DFT results

Calculations on the recoil ejection of SiF from the surface of Si(100)-(2×1):H surface (one H per dimer atom) after substitution of F for H at 5.1 sites/nm² (kick along the outward normal to the group SiF as a whole, which has 3 Si-Si bonds to the surface and whose Si lies 1.52 Å below the highest atom, 1.18 nm² cell at 0 K) with r²SCAN (remark: Bader's method divides the host's own bonds unreliably) yield a net Bader charge of the kicked silicon atom prior to recoil of 0.80 e and a mean Bader charge ⟨q_Si⟩ of its bonding partners before the recoil of 0.20 e.